Calculated properties

DFT-r2SCAN gives Cs2LiIrCl6 (space group Fm-3m) a G_Hill of 11.64 GPa, a Hill-averaged Young's modulus of 30.26 GPa, a Poisson's ratio (Voigt–Reuss–Hill average) of 0.300, a polycrystalline longitudinal sound velocity of 3.062 km s⁻¹ and a polycrystalline transverse sound velocity of 1.637 km s⁻¹. DFT-r2SCAN gives CrMnCoSi (space group F-43m) (remark: doubtful: the run may have ended in a false, metastable or unconverged electronic or spin state) a C12 of 179.9 GPa, a C44 of 89.05 GPa and a max. atomic spin moment ms of 3.533 μB. DFT-r2SCAN gives CaLuNi2As2 (space group P-3m1) a phonon-limited basal-plane resistivity at 300 K of 11.79 μΩ-cm, an electron-phonon coupling constant λ of 0.199 and an electron mean free path (EMFP) at 300 K of 12.70 nm. GW (G₀W₀@HSE06) predicts that GaVO4 (space group C2/m) (on the lattice of AlVO4) has a calculated Eg (direct) of 4.549 eV. DFT-PBEsol predicts that Ge4RuP4 (space group P1) (+3% biaxial strain in the (001) plane, other dimensions held) has an elastic strain energy of 25.38 meV per atom and a mean in-plane stress σ∥ (positive = tensile) of 7.056 GPa. WC gives L12 PtNi3 (space group Pm-3m) (+2% biaxial strain in the (110) plane) a net magnetic moment μ of 0.59 μB per atom. Experimentally, unstrained PtNi3 (Cu3Au type (L1_2), ordered, Pm-3m) has a saturation moment per atom of 0.38 μB (annealed, ordered; extrapolated to 0 K). DFT-PBEsol gives Ba2Ca2Ag4As3P (space group Cm) a volume of 23.5 Å³ per atom. DFT (LDA) gives Ba2FeLi (space group R3m) a net magnetic moment μ of 0.00 μB per atom. r²SCAN+SOC gives K2Pb2S3 (space group C2/m) a formation enthalpy of -0.88 eV atom⁻¹. PET-OMat-S (machine-learned potential) gives CaAg2GeS4 (space group I222) a volume of 22.8 Å³ per atom. DFT (LDA) gives Nb3Sc2Zn (space group P4/mmm) a formation enthalpy of 0.09 eV atom⁻¹. HISS+SOC gives MgSc3Ir2 (space group P4/mmm) a calculated bandgap energy of 0.00 eV. DFT-HSE06 predicts that Ca4As2ClI (space group R-3m) has an effective mass of electrons of 0.44 mₑ. DFT-r2SCAN predicts that ScZr4Cu (space group P4/mmm) has a ρλ along the c-axis of 35.37 10⁻¹⁶ Ω m². rev-vdW-DF2 gives 1T-HfSe2 (space group P-3m1) (+1.6% uniaxial strain along [1-100]) an elastic strain energy of 2.305 meV per atom and a uniaxial stress σ (positive in tension) of 1.856 GPa. DFT-r2SCAN predicts that ZrAuAl (space group P-6m2) has a mass per unit volume of 9.439 g/cm³, an average nearest-neighbor distance of 2.710 Å and a ⟨d⟩ from the Al site to its 3 NNs of 2.552 Å.